Simulation summary

## surface of amorphous HfO2, initially bare, where 7.5 O per nm² are each replaced by 2 F, recoil ejection of HfF5 from the surface, outward-normal kick to the whole HfF5 group incl. shared ligands, 2 Hf-F and 4 F-Hf bonds to the surface, Hf 1.82 Å below the highest atom, 1.19 nm² cell, 0 K, single trajectory at 16.5 eV recoil
r2SCAN molecular dynamics results
remark: may be off, as the trajectory didn't conserve energy well; a learned potential made the glass
rise of the HfF5 (at 144.4 fs): 3.54 Å
rise of the HfF5 (at 170.65 fs): 4.03 Å
rise of the HfF5 (at 196.11 fs): 4.51 Å
rise of the HfF5 (at 224.36 fs): 5.02 Å